{"compound": "YZr2Pd9", "space_group": "P4/mmm", "method": "r2SCAN", "B0 [GPa]": 168}
{"compound": "orthorhombic Y2Te5", "space_group": "Cmcm", "method": "r2SCAN+rVV10", "B0 [GPa]": 50}
{"compound": "orthorhombic Sr23YbZr4O32", "space_group": "Cmmm", "method": "r2SCAN", "B0 [GPa]": 93}
{"compound": "Ta5VC6", "space_group": "C2/m", "method": "r2SCAN", "B0 [GPa]": 315}